Computed values

| compound | symmetry | case | functional | remark | result |
|---|---|---|---|---|---|
| MgPt5P | P4/mmm, no. 123 | - | PBEsol+SOC | - | temperature coefficient of resistivity at 300 K 0.36 % per K; resistivity ρ at T = 77 K 3.5 uOhm cm; ρ_wire (8 nm, 300 K, best of three axes) 34 uOhm cm; current-weighted electron mean free path at 300 K 9.8 nm; τ_Drude (300 K) 17 fs; electronic contribution to the thermal conductivity at 300 K (Wiedemann–Franz law) 37 W/m-K |
| TlMnP3O9 | Pnma, no. 62 | - | r2SCAN+U | has imaginary modes; without LO-TO splitting | highest-frequency Γ mode without LO–TO splitting 1356 cm⁻¹ |
| Ba4Te2SeS | P2/m | electrons | r2SCAN+SOC | - | Seebeck coefficient at 300 K and a carrier concentration of 1e+18 cm⁻³ -497 μV/K; Seebeck coefficient at 300 K and a carrier concentration of 1e+19 cm⁻³ -301 μV/K; Seebeck coefficient at 300 K and a carrier concentration of 1e+20 cm⁻³ -126 μV/K; Seebeck coefficient at 300 K and a carrier concentration of 1e+21 cm⁻³ -33 μV/K |
| ReGaSi | P4/nmm, no. 129 | - | r2SCAN | - | max. phonon frequency 482 cm⁻¹; highest zone-centre LO frequency 482 cm⁻¹; ⟨ωph⟩ 235 cm⁻¹; Debye temperature θD from the average phonon frequency 450 K; width of the largest phonon bandgap 22 cm⁻¹; energy of zero-point lattice vibrations 43.7 meV atom⁻¹ |
| BaCu2Si2O7 | Pnma, no. 62 | - | r2SCAN | without LO-TO splitting | highest-frequency Γ mode without LO–TO splitting 1017 cm⁻¹ |
| Mg3(BO3)2 | Pnnm | electrons | HSE06+SOC | - | Seebeck coefficient at 900 K and a carrier concentration of 1e+18 cm⁻³ -535 μV/K; Seebeck coefficient at 900 K and a carrier concentration of 1e+19 cm⁻³ -338 μV/K; Seebeck coefficient at 900 K and a carrier concentration of 1e+20 cm⁻³ -156 μV/K |
| monoclinic GeAs | C2/m | - | r2SCAN+SOC | The undoped crystal's own electrons and holes change the coefficient by 10 μV/K or more up to 10¹⁹ per cm³ at 900 K, and the second set's often at heavier doping and lower temperature too. Those values hang on the gap, and on giving electrons and holes the same relaxation time. r2SCAN usually makes a gap too narrow. HSE06 gives these bands a gap of 0.93 eV | intrinsic carrier conc. (T = 600 K) 5.7e+16 cm⁻³; intrinsic carrier conc. (T = 900 K) 1.3e+18 cm⁻³ |
| AgCoF6 | P-1 | - | r2SCAN+U+rVV10 | - | mass-specific isochoric heat capacity at 298 K 0.592 J/g·K |
| BaPdO2 | Cmcm, no. 63 | - | r2SCAN | - | Ba-projected ⟨ωph⟩ 105 cm⁻¹; Pd-projected ⟨ωph⟩ 190 cm⁻¹; O-projected ⟨ωph⟩ 391 cm⁻¹ |
| chromium antimonate | Cmmm, no. 65 | at 300 K | r2SCAN+U | - | 50% quantile of the κL-weighted phonon frequency distribution for a 100 nm grain size 159 cm⁻¹; 90% quantile of the κL-weighted phonon frequency distribution for a 100 nm grain size 325 cm⁻¹ |
| C12H8FeN10 | C2/m, no. 12 | - | r2SCAN+SOC | - | intrinsic carrier conc. (T = 900 K) 5.5e+16 cm⁻³ |
| In3AsP2 | Cc, no. 9 | - | HSE06+SOC | - | 600 K thermoelectric power (TEP) without doping -626 μV/K; 900 K thermoelectric power (TEP) without doping -393 μV/K |
| Sc2AlCrO6 | R3, no. 146 | - | HSE06 | - | ε_inf 4.12; real part of the refractive index 2.03; optical anisotropy Δn 0.052; reflectance in the transparent region below the gap 0.116; high-frequency polarizability α∞ 12.4 Å³ per formula unit |
| AgIn5Te8 | P-42m, no. 111 | electron carriers | HSE06+SOC | - | (S²σ/τ)_max at T = 300 K 6.6 ×10¹⁰ W/(m K² s); (S²σ/τ)_max at T = 600 K 23 ×10¹⁰ W/(m K² s); (S²σ/τ)_max at T = 900 K 42 ×10¹⁰ W/(m K² s) |
| Mg3Hg2Se5 | I-4m2, no. 119 | - | r2SCAN | - | ordinary refractive index 2.568; refractive index nc (E ∥ c) 2.396 |
| glaserite-type K3ErV2O8 | P-3m1, no. 164 | - | r2SCAN | - | percent a-axis strain at 1% volumetric strain 0.27; relative change in cell parameter c (%) for a relative volume change of 1% 0.47 |